First-principles data

- InAs, Ti substitutional on In, in the q = +1 charge state: HSE distance from Ti to As (the 4 nearest As) 2.50 Å, stretching force constant between Ti and As (the 4 nearest As) 6.0 eV/Å²